First-principles data

With r2SCAN, we obtain for orthorhombic Ca2NbO3N (Cmc2_1, no. 36) a max. thickness-shear k² of 12.8 %, a thin-film piezo coefficient e31f (max.) of 1.49 C/m² and a (e31,f²/ε)_max of 11.9 GPa.
With HSE06 + SOC, we obtain for CB electrons in triclinic C3H10CaCl2N2O4 (P-1, no. 2) (remark: The electrons are so heavy that they may hop rather than move in bands, which the calculation assumes) a (PF/τ)_max (300 K) of 5.2 ×10¹⁰ W/(m K² s), a (PF/τ)_max (600 K) of 6.6 ×10¹⁰ W/(m K² s) and a (PF/τ)_max (900 K) of 7.2 ×10¹⁰ W/(m K² s).